Cs<sub>2</sub>NiF<sub>5</sub> [P4/mmm, #123] (uniaxial strain ∥ [001]: -3.6%, transverse dimensions constant) was studied in PBEsol+U, where its largest local magnetic moment (spin contribution) equals 2.195 Bohr magnetons. Within r2SCAN, ordered InPSTe<sub>2.5</sub>Se<sub>0.5</sub> [P1, #1] (-0.5% strain applied along the [010] axis) is found to have an average transverse strain of 0.157 %. TiNb<sub>2</sub>RuN<sub>2</sub> [Imm2, #44] was studied in r2SCAN, where its room-temperature resistivity equals 59.5 μΩ-cm. ordered K<sub>3</sub>CuI<sub>0.5</sub>Br<sub>1.5</sub> [C2, #5] (lattice fixed to that of K<sub>6</sub>Au<sub>2</sub>IBr<sub>3</sub>) was studied in HSE06 (remark: without LO-TO splitting), where its top zone-centre optical mode equals 129 1/cm.